We ran mBEEF on the (11-20) surface of ScNbN2 (P63/mmc) (4.6 Å film) (remark: doubtful: it includes the strain energy of another functional's geometry) and found that its surface energy is 2.78 J/m².

When the (100) surface of tetragonal intermetallic TiPtNiZn (I-4m2, tetragonal) (slab thickness = 5.7 Å) is calculated with r2SCAN+rVV10, the surface energy is 2.46 J/m².

When the (100) surface of BaRh2Zn2 (I4/mmm) (11.2 Å film) is calculated with r2SCAN, the surface energy is 1.09 J/m².

When the (11-20) surface of trigonal ordered Ga0.5Al0.5As (P-3m1, trigonal) (slab thickness = 9.4 Å) is calculated with MACE-MPA-0 (machine-learned potential) (remark: doubtful: the cell's symmetry or starting geometry may have kept it from a lower structure), the surface energy is 0.28 J/m².

When the (11-20) surface of rhombohedral intermetallic Co2NiCu (R3m, rhombohedral) (slab thickness = 6.2 Å) is calculated with HSE06 (remark: doubtful: it includes the strain energy of another functional's geometry), the surface energy is 1.50 J/m².

When the (100) surface of tetragonal calcium nickel ruthenium germanide (CaNiRuGe2) (I-4m2, tetragonal) (slab thickness = 4.0 Å) is calculated with PBEsol, the surface energy is 1.55 J/m².

When the (110) surface of CsYHgSe3 (Cmcm) (12.2 Å film) is calculated with MS0 (remark: doubtful: it includes the strain energy of another functional's geometry), the surface energy is 0.30 J/m².

When the (110) surface of tetragonal Sc5GeS4 (I4/m, tetragonal) (slab thickness = 11.7 Å) is calculated with HSE06 (remark: doubtful: it includes the strain energy of another functional's geometry), the surface energy is 0.86 J/m².

We ran PBEsol on the (11-20) surface of Co2NiAl (R3m) (5.1 Å film) and found that its surface energy is 2.18 J/m².

We ran HSE03 on the (001) surface of orthorhombic intermetallic V3Ru (Cmcm, orthorhombic) (slab thickness = 6.3 Å) (remark: doubtful: it includes the strain energy of another functional's geometry) and found that its surface energy is 3.24 J/m².

When the (11-20) surface of rhombohedral intermetallic Na2Li2CaBi2 (R-3m, rhombohedral) (slab thickness = 9.9 Å) is calculated with PET-OMat-S (machine-learned potential), the surface energy is 0.40 J/m².

We ran optPBE-vdW on the (010) surface of monoclinic cesium magnesium thallium telluride (CsMgTlTe2) (C2/m, monoclinic) (slab thickness = 9.4 Å) (remark: doubtful: it includes the strain energy of another functional's geometry) and found that its surface energy is 0.31 J/m².